We ran rev-vdW-DF2 on ordered WS$_{0.5}$Se$_{0.5}$Te (space group P3m1, no. 156) (under biaxial strain of +1.5% in the (0001) plane) and found that its m$_e$* is 0.59 m0.